DFT results

Compound  System  Method  Remark  log10 of the forward rate coefficient in s⁻¹ at 200 °C  log10 of the forward rate coefficient in s⁻¹ at 300 °C  log10 of the forward rate coefficient in s⁻¹ at 400 °C  log10 of the reverse reaction rate per site in s⁻¹ at unit coverages and 300 °C  Decadic logarithm of the reactive sticking coefficient at 300 °C in the absence of blocking by the layer
the reaction SiH2Cl2* → SiH2Cl* + Cl* on Si-terminated PtSi(011) (axes b < a < c) precovered with 3.8 CH3 per nm²  1.58 nm² cell  harmonic transition-state theory on r2SCAN+rVV10//rev-vdW-DF2  the same calculation in rev-vdW-DF2 missed its lab check on clean surfaces' barriers  7.8  8.5  9.0  -5.4  -3.5